Simulation summary

Q: What does r²SCAN give for a near-interface Ge vacancy in a pseudomorphic Si0.5Ge0.5/Si(001) heterostructure (2.1 Å into Si0.5Ge0.5 from interface no. 1, site having 2 Ge and 2 Si atoms as bonding partners) (remark: one site in one model; shallow levels aren't counted)?
A: The stable charge with the Fermi level at the VBM of Si0.5Ge0.5 is 0.00 e and the stable charge with the Fermi level at the CBM of Si0.5Ge0.5 is -2 e.